## monoclinic Hf5N5SO (Cm, monoclinic)
SCAN results
remark: doubtful: it includes the strain energy of another functional's geometry
energy of mixing ΔE_mix (reference states: Hf5N5O2 and Hf5N5S2, both in space group C2/m): 45.02 meV atom⁻¹